DFT-r2SCAN run on SnIrS (#14), (100) face, top layer S, then Ir finished: outer atoms move out from slab middle (S) = -0.15 Å
DFT-r2SCAN run on TiW (P21/m), (011) surface, ending in Ti over W finished: outer atoms move out from slab middle (Ti) = -0.13 Å
DFT-r2SCAN run on Y2Al (#62), (101) face, top layer Y, then Al and 2 Y finished: outer atoms move out from slab middle (Y) = -0.08 Å
DFT-r2SCAN run on K(H2SO4)(HSO4) (#14), (011) face, top layer H, then 2 O and H finished: outer atoms move out from slab middle (H) = -0.02 Å
DFT-r2SCAN run on γ′-Ni3Al (Pm-3m), (111) surface, ending in Ni3Al over Ni3Al finished: outer atoms move out from slab middle (Al) = 0.05 Å, outer atoms move out from slab middle (Ni) = -0.06 Å
r2SCAN+rVV10 run on ZnC4N6 (#62), (001) face, top layer N (out of C2N), then 2 C (out of C2N) and N finished: outer atoms move out from slab middle (N) = 0.00 Å
r2SCAN+rVV10 run on Ba5LaS6 (#12), (10-1) face, top layer S, then Ba5LaS4 finished: outer atoms move out from slab middle (S) = -0.10 Å
r2SCAN+rVV10 run on Ta2NiS5 (#63), (041) face, top layer S (out of 3 S), then S (out of TaS), half a plane of Ta, Ni, S, Ta (out of TaS), 3 S, 2 S (out of 3 S) and TaS finished: outer atoms move out from slab middle (S) = -0.26 Å
r2SCAN+rVV10 run on NaAu(CN3S2)2·3H2O (#2), (100) face, top layer HO (out of NSHO2), then 2 H (out of N2H2), 2 N (out of N2H2), NSO (out of NSHO2) and N finished: outer atoms move out from slab middle (O) = -0.66 Å, outer atoms move out from slab middle (H) = -0.93 Å
DFT-r2SCAN run on Sr2ZrTaO6 (#12), (20-1) face, top layer half a plane of Zr, then 2 O finished: outer atoms move out from slab middle (Zr) = -0.58 Å
DFT-r2SCAN run on Ba2ZnTeO6 (Fm-3m), (100) surface, ending in half a plane of Ba over O finished: outer atoms move out from slab middle (Ba) = -0.20 Å
DFT-r2SCAN run on ZnC2O4 (P21/c), (011) surface, ending in O over O and C finished: outer atoms move out from slab middle (O) = -0.01 Å
r2SCAN+rVV10 run on Bi2AsS2 (#12), (20-3) face, top layer S, then S and As finished: outer atoms move out from slab middle (S) = -0.02 Å
DFT-r2SCAN run on Cu2O (#141), (101) face, top layer Cu, then Cu and O finished: outer atoms move out from slab middle (Cu) = -1.00 Å
DFT-r2SCAN run on DyIrIn (#189), (10-10) face, top layer Dy, then Ir finished: outer atoms move out from slab middle (Dy) = -0.22 Å
r2SCAN+rVV10 run on C3H9AsN6O4 (#2), (010) face, top layer H, then N finished: outer atoms move out from slab middle (H) = -0.07 Å
DFT-r2SCAN run on Ca2Hf7O16 (R-3), (01-12) surface, ending in O over O and Hf finished: outer atoms move out from slab middle (O) = 0.11 Å
DFT-r2SCAN run on ZrTi2C2 (#166), (01-12) face, top layer Ti, then C finished: outer atoms move out from slab middle (Ti) = -0.39 Å
DFT-r2SCAN run on Sc4Se3S2 (#12), (101) face, top layer Sc4Se3S2, then Sc4Se3S2 finished: outer atoms move out from slab middle (S) = 0.05 Å
r2SCAN+rVV10 run on ordered Mg0.4Cd0.2Zn0.4Se (#44), (100) face, top layer Mg2CdZn2Se5, then Mg2CdZn2Se5 finished: outer atoms move out from slab middle (Cd) = -0.45 Å, outer atoms move out from slab middle (Mg) = -0.38 Å, outer atoms move out from slab middle (Zn) = -0.52 Å
r2SCAN+rVV10 run on YMgInTe3 (#63), (011) face, top layer Mg, then Te finished: outer atoms move out from slab middle (Mg) = -0.10 Å
DFT-r2SCAN run on V2C (Pbcn), (001) surface, ending in V over C finished: outer atoms move out from slab middle (V) = -0.40 Å
DFT-r2SCAN run on LaB2O4Cl (#2), (001) face, top layer Cl, then La finished: outer atoms move out from slab middle (Cl) = -0.04 Å
DFT-r2SCAN run on rocksalt YbS (#225), (111) face, top layer half a plane of S, then Yb finished: outer atoms move out from slab middle (S) = -0.15 Å
DFT-r2SCAN run on Na2ZnS2 (#72), (110) face, top layer Na, then S finished: outer atoms move out from slab middle (Na) = -0.26 Å
DFT-r2SCAN run on NdAuSn (#194), (21-30) face, top layer Au (out of AuSn), then Sn (out of AuSn) and 2 Nd finished: outer atoms move out from slab middle (Au) = -0.46 Å
r2SCAN+rVV10 run on rock-salt HgTe (Fm-3m), (110) surface, ending in half a plane of HgTe over HgTe finished: outer atoms move out from slab middle (Te) = -0.07 Å, outer atoms move out from slab middle (Hg) = -0.38 Å
DFT-r2SCAN run on Ni4Pt (#87), (110) face, top layer Ni, then Ni and Pt finished: outer atoms move out from slab middle (Ni) = -0.13 Å
DFT-r2SCAN run on Mg2GaPN4 (#31), (110) face, top layer Ga, then N finished: outer atoms move out from slab middle (Ga) = -0.34 Å
DFT-r2SCAN run on ordered Sr0.5Ca0.5SnO3 (#31), (010) face, top layer 2 O, then Ca finished: outer atoms move out from slab middle (O) = -0.21 Å
DFT-r2SCAN run on MgPd2Cu (#225), (110) face, top layer MgPd2Cu, then MgPd2Cu finished: outer atoms move out from slab middle (Mg) = 0.15 Å, outer atoms move out from slab middle (Pd) = -0.11 Å, outer atoms move out from slab middle (Cu) = -0.03 Å
DFT-r2SCAN run on pyrite-type SnO2 (#205), (111) face, top layer 3 O, then Sn4O2 finished: outer atoms move out from slab middle (O) = 0.06 Å